Computed values

At the HSE06 on r2SCAN+rVV10 geometries level, a free-standing (001) film of 6 cation layers cut from polar orthorhombic (Pca21) Hf0.5Zr0.5O2 (polar axis c, Hf and Zr in alternate planes, at +3% biaxial strain, bare, faces named by its polarization as cut) (remark: not checked against measurements) shows an energy of the equally strained parent crystal relative to the unstrained bulk monoclinic (P21/c) phase of 146.0 meV per cation.
At the PBEsol on r2SCAN+rVV10 geometries level, a free-standing (111) film of 5 cation layers cut from cubic P-43m HfO2 (at -3% biaxial strain, bare, held to its symmetry) (remark: not checked against measurements) shows an energy of the equally strained parent crystal relative to the unstrained bulk monoclinic (P21/c) phase of 200.6 meV per cation.
At the r2SCAN on r2SCAN+rVV10 geometries level, a freestanding ZrO₂ membrane with (011) faces and 8 cation layers, derived from the polar oIII polymorph (Pca2_1) (clean slab at -3% equibiaxial strain, polar axis along [001], surfaces named for the initial (as-cut) polarization direction) (remark: not checked against measurements) shows an energy of the equally strained parent crystal relative to the unstrained bulk monoclinic (P21/c) phase of 132.6 meV per cation.